We ran OFR2 on Au3Ag2Zn (Cmmm, orthorhombic) (remark: doubtful: it includes the strain energy of another functional's geometry) and found that its formation energy per atom is -0.1 eV/atom.
We ran MS-B86bl on TiPdZn6 (C2/m, monoclinic) (remark: doubtful: it includes the strain energy of another functional's geometry) and found that its formation energy per atom is -0.2 eV/atom.
When Zr5Al2C3 (R-3m, rhombohedral) is calculated with r2SCAN, the formation energy per atom is -0.9 eV/atom.
When Rh3Cu7 (Cm, monoclinic) is calculated with HSE06 (remark: doubtful: it includes the strain energy of another functional's geometry), the formation energy per atom is 0.0 eV/atom.
We ran HSE06 on CoPt3Mn4 (C2/m, monoclinic) (remark: not the ground state; doubtful: it includes the strain energy of another functional's geometry) and found that its formation energy per atom is -0.4 eV/atom.
We ran PBEsol on Nb2MnRu3 (P4/mmm, tetragonal) (remark: not the ground state) and found that its formation energy per atom is -0.1 eV/atom.
We ran PET-OMAD-S (machine-learned potential) on Mo3Si4Ge2 (C2, monoclinic) and found that its formation energy per atom is -0.4 eV/atom.
When Hf2Ru2SiGe3 (Amm2, orthorhombic) is calculated with HSE06, the formation energy per atom is -0.5 eV/atom.
When SrPb2N2 (P-3m1, trigonal) is calculated with LDA (remark: doubtful: it includes the strain energy of another functional's geometry), the formation energy per atom is -0.4 eV/atom.
We ran PBEsol on CrRh5 (Cmmm, orthorhombic) and found that its formation energy per atom is -0.1 eV/atom.
When La2NBi (P4/nmm, tetragonal) is calculated with MS0 (remark: doubtful: it includes the strain energy of another functional's geometry), the formation energy per atom is -1.4 eV/atom.
We ran SevenNet-0 (machine-learned potential) on Y2AsBi (P4/mmm, tetragonal) and found that its formation energy per atom is -1.1 eV/atom.
When Ba2Pd4Sn3Bi (P-4m2, tetragonal) is calculated with HSE06, the formation energy per atom is -0.8 eV/atom.
When Y2InGaC2O2 (P3m1, trigonal) is calculated with WC (remark: doubtful: it includes the strain energy of another functional's geometry), the formation energy per atom is -1.3 eV/atom.
We ran r2SCAN on YReNi4 (F-43m, cubic) and found that its formation energy per atom is 0.0 eV/atom.
We ran PBEsol on Ga3Al2P4As (R3m, rhombohedral) and found that its formation energy per atom is -0.4 eV/atom.
When ZnInN (P4/nmm, tetragonal) is calculated with r2SCAN+rVV10, the formation energy per atom is 0.2 eV/atom.
We ran mBEEF on CrCoGe (P63/mmc, hexagonal) (remark: doubtful) and found that its formation energy per atom is -0.1 eV/atom.
We ran TM on In8Se3 (R-3m, rhombohedral) (remark: doubtful: it includes the strain energy of another functional's geometry) and found that its formation energy per atom is -0.2 eV/atom.
When ZnHg3STe3 (R3m) is calculated with PBEsol, the formation energy per atom is -0.2 eV/atom.
When NdNi4Cu (Cmmm) is calculated with SevenNet-l3i5 (machine-learned potential), the formation energy per atom is -0.3 eV/atom.
We ran N12 on MgHg4S5 (P3m1, trigonal) (remark: doubtful: it includes the strain energy of another functional's geometry) and found that its formation energy per atom is -0.3 eV/atom.
We ran MS2 on Cs2SrCdSb2 (P-4m2) and found that its formation energy per atom is -0.6 eV/atom.
We ran HSE06 on Zr7Te (Fm-3m, cubic) (remark: doubtful: it includes the strain energy of another functional's geometry) and found that its formation energy per atom is -0.2 eV/atom.
When Ag3BrI2 (Imm2, orthorhombic) is calculated with MS-PBEl, the formation energy per atom is -0.3 eV/atom.
When Zr3NbAl2N2 (P3m1) is calculated with rSCAN (remark: doubtful: it includes the strain energy of another functional's geometry), the formation energy per atom is -1.1 eV/atom.
We ran HSE06 on Nb2Co (I4/mcm) (remark: doubtful: it includes the strain energy of another functional's geometry) and found that its formation energy per atom is 0.0 eV/atom.
We ran LDA on AuNCO (Pm, monoclinic) (remark: doubtful: it relaxed to a cell whose proportions differ from the given one's by over 8%) and found that its formation energy per atom is 0.4 eV/atom.
When ScTaZn4 (P63mc, hexagonal) is calculated with r2SCAN, the formation energy per atom is -0.1 eV/atom.
We ran AM05 on V2CoGa (Ama2, orthorhombic) (remark: doubtful: it includes the strain energy of another functional's geometry) and found that its formation energy per atom is -0.3 eV/atom.
We ran TM on K2NbVS4 (P-6m2) and found that its formation energy per atom is -1.2 eV/atom.
We ran vdW-DF-cx on TaNbIr10 (C2/m, monoclinic) (remark: doubtful: it includes the strain energy of another functional's geometry) and found that its formation energy per atom is -0.4 eV/atom.